DFT results

| crystal | system | theory | remark | result |
|---|---|---|---|---|
| clean molybdenum (110) surface | ordered monolayer of the sulfonic acid C6H6O3S (R-SO3H → RSO3* + ½ H2, R = phenyl) | optB88-vdW on rev-vdW-DF2 geometries | this kind of calculation missed its lab check | packing density with the lowest energy per molecule (out of 3.58, 4.09 and 4.77) 4.77 molecules/nm² |
| clean nickel (111) surface | ordered monolayer of the sulfonic acid C8H18O3S (R-SO3H → RSO3* + ½ H2, R = octyl) | rev-vdW-DF2 | this kind of calculation missed its lab check | packing density with the lowest energy per molecule (out of 3.21, 3.85 and 4.81) 3.21 molecules/nm² |
| clean rhodium (111) surface | ordered monolayer of the carboxylic acid C9H18O2 (R-COOH → RCOO* + ½ H2, R = octyl) | BEEF-vdW on rev-vdW-DF2 geometries | this kind of calculation missed its lab check | packing density with the lowest energy per molecule (out of 4.02, 4.6 and 5.36) 5.36 molecules/nm² |
| pristine (110) surface of rutile TiO₂ | ordered monolayer of the thiol C6H5F9S (R-SH → RS* + H*, R = 1H,1H,2H,2H-perfluorohexyl, H* on a surface anion) | optB88-vdW on rev-vdW-DF2 geometries | this kind of calculation missed its lab check; sensitive to the slab's thickness; at one density or more, protons moved, so the layer isn't quite the equation's product | packing density with the lowest energy per molecule (out of 2.09, 2.61 and 3.49) 2.09 molecules/nm² |
| Si(111), with one OH on each top Si atom | ordered monolayer of the silanetriol C8H20O3Si (O-H* + R-Si(OH)3 → O-Si(OH)2R* + H2O, R = octyl) | rev-vdW-DF2 | this kind of calculation missed its lab check; the silanes aren't cross-linked | packing density with the lowest energy per molecule (out of 3.13 and 3.91) 3.13 molecules/nm² |
| bare Au(111) | ordered monolayer of the sulfonic acid C12H26O3S (R-SO3H → RSO3* + ½ H2, R = dodecyl) | r2SCAN+rVV10 on rev-vdW-DF2 geometries | this kind of calculation missed its lab check; without the herringbone reconstruction | packing density with the lowest energy per molecule (out of 3.43, 3.92 and 4.58) 4.58 molecules/nm² |
| 4H-SiC (0001) bearing a single OH on each uppermost Si atom | ordered monolayer of the silanetriol C6H8O3Si (O-H* + R-Si(OH)3 → O-Si(OH)2R* + H2O, R = phenyl) | optB88-vdW on rev-vdW-DF2 geometries | this kind of calculation missed its lab check; on the hexagonally stacked one of this polytype's two terraces; the silanes aren't cross-linked | packing density with the lowest energy per molecule (out of 3.49, 4.07 and 4.88) 3.49 molecules/nm² |
| unmodified RuO₂ (110) surface | ordered monolayer of the phosphonic acid C4H11O3P (R-PO(OH)2 → RPO3H* + H*, R = butyl, H* on a surface anion) | rev-vdW-DF2 | this kind of calculation missed its lab check; r2SCAN+rVV10's magnetism here may be an artefact; at one density or more, not every molecule is bonded to the surface; at one density or more, a proton has passed between the heads, so the equation gives their average form; at one density or more, without spin, though the layer may be magnetic | packing density with the lowest energy per molecule (out of 2.55, 3.4 and 5.1) 2.55 molecules/nm² |
| bare monoclinic HfO2(001) | ordered monolayer of the phosphonic acid C11H26NO3P (R-PO(OH)2 → RPO3H* + H*, R = 11-aminoundecyl, H* on a surface anion) | optB88-vdW on rev-vdW-DF2 geometries | this kind of calculation missed its lab check; at one density or more, protons moved, so the layer isn't quite the equation's product; at one density or more, includes a rearrangement of the surface | packing density with the lowest energy per molecule (out of 2.53 and 3.79) 2.53 molecules/nm² |
| unmodified TiC (100) surface | ordered monolayer of the thiol C12H26S (R-SH → RS* + ½ H2, R = dodecyl) | r2SCAN+rVV10 on rev-vdW-DF2 geometries | this kind of calculation missed its lab check | packing density with the lowest energy per molecule (out of 3.57, 4.29 and 5.36) 3.57 molecules/nm² |
| bare rutile GeO2(110) | ordered monolayer of the sulfonic acid C12H26O3S (R-SO3H → RSO3* + H*, R = dodecyl, H* on a surface anion) | BEEF-vdW on rev-vdW-DF2 geometries | this kind of calculation missed its lab check; sensitive to the slab's thickness; at one density or more, not every molecule is bonded to the surface | packing density with the lowest energy per molecule (out of 2.8, 3.74 and 4.2) 2.80 molecules/nm² |
| bare hex-La₂O₃(0001) | ordered monolayer of the carboxylic acid C19H38O2 (R-COOH → RCOO* + H*, R = octadecyl, H* on a surface anion) | optB88-vdW on rev-vdW-DF2 geometries | this kind of calculation missed its lab check; at one density or more, includes a rearrangement of the surface | packing density with the lowest energy per molecule (out of 2.99, 3.74 and 4.99) 3.74 molecules/nm² |
| bare TiN(100) | ordered monolayer of the thiol C11H25NS (R-SH → RS* + ½ H2, R = 11-aminoundecyl) | BEEF-vdW on rev-vdW-DF2 geometries | this kind of calculation missed its lab check | packing density with the lowest energy per molecule (out of 3.2, 3.74 and 4.48) 4.48 molecules/nm² |
| bare CoSi2(111), ending in a Si-Co-Si trilayer | ordered monolayer of the amine C12H27N (R-NH2 → RNH2*, R = dodecyl) | optB88-vdW on rev-vdW-DF2 geometries | this kind of calculation missed its lab check; at one density or more, not every molecule is bonded to the surface | packing density with the lowest energy per molecule (out of 3.28, 4.1 and 5.47) 3.28 molecules/nm² |
| bare RuAl(110) | ordered monolayer of the thiol C12H26S (R-SH → RS* + ½ H2, R = dodecyl) | r2SCAN+rVV10 on rev-vdW-DF2 geometries | this kind of calculation missed its lab check; r2SCAN+rVV10's magnetism here may be an artefact | packing density with the lowest energy per molecule (out of 3.19, 3.99 and 5.32) 3.99 molecules/nm² |
| unmodified GaN (101̄0) surface | ordered monolayer of the phosphonic acid C8H19O3P (R-PO(OH)2 → RPO3H* + H*, R = octyl, H* on a surface anion) | BEEF-vdW on rev-vdW-DF2 geometries | this kind of calculation missed its lab check; at one density or more, protons moved, so the layer isn't quite the equation's product | packing density with the lowest energy per molecule (out of 2.43, 3.04 and 4.06) 3.04 molecules/nm² |
| clean aluminum (111) surface | ordered monolayer of the carboxylic acid C12H24O2 (R-COOH → RCOO* + ½ H2, R = undecyl) | rev-vdW-DF2 | this kind of calculation missed its lab check | packing density with the lowest energy per molecule (out of 3.63, 4.15 and 4.84) 4.15 molecules/nm² |
| bare tetragonal SrTiO3(001), SrO-ended | ordered monolayer of the sulfonic acid C8H18O3S (R-SO3H → RSO3* + H*, R = octyl, H* on a surface anion) | rev-vdW-DF2 | this kind of calculation missed its lab check | packing density with the lowest energy per molecule (out of 2.2, 3.3 and 4.95) 2.20 molecules/nm² |
| unmodified NiAl (110) surface | ordered monolayer of the carboxylic acid C12H22O2 (R-COOH → RCOO* + ½ H2, R = undec-10-enyl) | optB88-vdW on rev-vdW-DF2 geometries | this kind of calculation missed its lab check | packing density with the lowest energy per molecule (out of 3.46 and 4.33) 4.33 molecules/nm² |
| bare Ir(111) | ordered monolayer of the phosphonic acid C11H23O3P (R-PO(OH)2 → RPO3H* + ½ H2, R = undec-10-enyl) | r2SCAN+rVV10 on rev-vdW-DF2 geometries | this kind of calculation missed its lab check | packing density with the lowest energy per molecule (out of 3.93, 4.49 and 5.24) 4.49 molecules/nm² |
| clean alpha-Al₂O₃ (11̄02) | ordered monolayer of the sulfonic acid C6H6O3S (R-SO3H → RSO3* + H*, R = phenyl, H* on a surface anion) | rev-vdW-DF2 | this kind of calculation missed its lab check | packing density with the lowest energy per molecule (out of 2.74 and 4.11) 2.74 molecules/nm² |
| (001) face of bare monoclinic ZrO₂ | ordered monolayer of the amine C4H11N (R-NH2 → RNH2*, R = butyl) | optB88-vdW on rev-vdW-DF2 geometries | this kind of calculation missed its lab check; at one density or more, includes a rearrangement of the surface | packing density with the lowest energy per molecule (out of 2.48 and 3.73) 2.48 molecules/nm² |
| clean tantalum (110) surface | ordered monolayer of the carboxylic acid C7HF5O2 (R-COOH → RCOO* + ½ H2, R = pentafluorophenyl) | r2SCAN+rVV10 on rev-vdW-DF2 geometries | this kind of calculation missed its lab check; at one density or more, a carboxylate has bent over, and binds through its carbon too | packing density with the lowest energy per molecule (out of 3.26, 3.72 and 4.35) 3.26 molecules/nm² |
| adsorbate-free β-phase Ga₂O₃(010) | ordered monolayer of C6H6O (R-OH → RO* + H*, R = phenyl, H* on a surface anion) | optB88-vdW on rev-vdW-DF2 geometries | this kind of calculation missed its lab check; at one density or more, includes a rearrangement of the surface | packing density with the lowest energy per molecule (out of 1.46, 2.91 and 4.37) 1.46 molecules/nm² |